Q: What does HSE06 hybrid DFT give for the (110) surface of K2OsBr6 in C2/m (17.6 Å film)?
A: The E_vac − E_CBM is 4.80 eV.

Task: estimate the PBEsol+SOC result for a (110)-oriented Cr₂FeAl surface in F4̄3m (4.0 Å thin film) (remark: doubtful).
Answer: specific surface energy 2.38 J m⁻²

Task: estimate the r2SCAN+SOC result for a (110)-oriented Zr₂TiNbN₄ surface in P4mm (11.1 Å thin film) (remark: doubtful: it includes the strain energy of another functional's geometry).
Answer: specific surface energy 1.35 J m⁻²

Q: What does r2SCAN meta-GGA give for a neutral interstitial lithium atom in Na₂PdO₃ in C2/m (simulation box of 36 atoms)?
A: The maximum host-atom displacement is 0.387 Å.

Task: estimate the vdW-DF3-opt2 result for a (001)-oriented slab of Ta₂W (~10 Å thick, outermost Ta replaced by Nb).
Answer: workfunction 4.09 eV

Task: estimate the GGA-PBEsol result for gold incorporated on the tantalum sublattice in cubic Laves phase TaCr₂ (1 in every 8 substituted).
Answer: energy of substitution 1.08 eV

Task: estimate the r2SCAN+SOC result for ordered BaIn₃.₅Al₀.₅ in C222.
Answer: average DOS within approximately ±0.4 eV of the Fermi level 0.269 states/eV per atom

Q: What does v2-sregTM give for a (001)-oriented AuCu₂ surface in I4₁/amd (5.7 Å thin film)?
A: The average DOS within approximately ±0.2 eV of the Fermi level is 0.342 states/eV per atom.